First-principles data

According to r2SCAN+rVV10, the Al(111)/YOF(0001) interface has an interface spacing of 2.25 Å.
According to r2SCAN+rVV10, Pd(111) on WO3(001) (monoclinic tungsten trioxide structure) has an interface spacing of 1.65 Å.
According to r2SCAN+rVV10, the Ag(001)/GaPO4(01−12) interface has an interface spacing of 1.78 Å.
At the r2SCAN+rVV10 level, the Fe(110)/corundum-structured Ga2O3(0001) interface shows an interface spacing of 1.84 Å.
At the r2SCAN+rVV10 level, the Ir(001)/HfSi2(111) interface shows an interface spacing of 1.22 Å.
At the r2SCAN+rVV10 level, Al(111) on Sn-ended SrSnO3(010) (orthorhombic perovskite structure) shows an interface spacing of 1.48 Å.
At the r2SCAN+rVV10 level, the Co(0001)/RuSi(110) interface shows an interface spacing of 2.04 Å.
According to r2SCAN+rVV10, the Re(0001)/baddeleyite-structured HfO2(001) interface has an interface spacing of 1.46 Å.
According to r2SCAN+rVV10, Ni(001) on Nb2O5(111) (B-type pentoxide structure) has an interface spacing of 1.45 Å.
According to r2SCAN+rVV10, the Nb(110)/B-terminated TiB2(0001) interface has an interface spacing of 1.76 Å.
At the r2SCAN+rVV10 level, the Pt(111)/LiYF4(112) interface shows an interface spacing of 2.27 Å.
At the r2SCAN+rVV10 level, Mo(110) on Al2O3(0001) (corundum structure) shows an interface spacing of 2.21 Å.
At the r2SCAN+rVV10 level, the Co(0001)/Li2O(110) interface shows an interface spacing of 2.21 Å.
According to r2SCAN+rVV10, Cu(111) on LiNbO3(11−20) (lithium niobate structure) has an interface spacing of 1.79 Å.
At the r2SCAN+rVV10 level, the Pt3Sn(111)/ZnF2(110) interface shows an interface spacing of 2.45 Å.
According to r2SCAN+rVV10, the Mo(110)/ZnAl2O4(001) interface has an interface spacing of 2.16 Å.
At the r2SCAN+rVV10 level, the Zn(0001)/La2SiO5(−101) interface shows an interface spacing of 2.30 Å.
At the r2SCAN+rVV10 level, the Nb(110)/α-silicon nitride-structured Si3N4(10−10) interface shows an interface spacing of 1.91 Å.
At the r2SCAN+rVV10 level, the NiAl(110)/Zr-terminated SrZrO3(010) interface shows an interface spacing of 2.17 Å.
According to r2SCAN+rVV10, RuAl(110) on LaScO3(001) (orthorhombic perovskite structure) has an interface spacing of 2.19 Å.
At the r2SCAN+rVV10 level, the Au(001)/CeO2(111) interface shows an interface spacing of 2.26 Å.
According to r2SCAN+rVV10, the Pd(001)/LiCl(001) interface has an interface spacing of 2.59 Å.
At the r2SCAN+rVV10 level, the Ir(001)/YOF(0001) interface shows an interface spacing of 2.41 Å.
According to r2SCAN+rVV10, Ir(111) on SrMoO4(112) (scheelite structure) has an interface spacing of 1.92 Å.
At the r2SCAN+rVV10 level, the Ta(110)/C54-structured TiSi2(010) interface shows an interface spacing of 1.82 Å.
According to r2SCAN+rVV10, the Ir(001)/LaOCl(001) interface has an interface spacing of 2.36 Å.
At the r2SCAN+rVV10 level, the W(110)/AlF3(11−20) interface shows an interface spacing of 2.04 Å.
According to r2SCAN+rVV10, the Cu(111)/LiGaO2(010) interface has an interface spacing of 1.79 Å.
At the r2SCAN+rVV10 level, Al(001) on K-ended KMgF3(001) (cubic perovskite structure) (remark: the interface didn't stay intact) shows an interface spacing of 2.59 Å.
At the r2SCAN+rVV10 level, the Cu(001)/corundum-structured Ga2O3(0001) interface shows an interface spacing of 1.84 Å.
At the r2SCAN+rVV10 level, the Ti(0001)/Li2SiO3(100) interface shows an interface spacing of 2.18 Å.
At the r2SCAN+rVV10 level, the Sn(100)/Sr2TiO4(001) interface shows an interface spacing of 2.91 Å.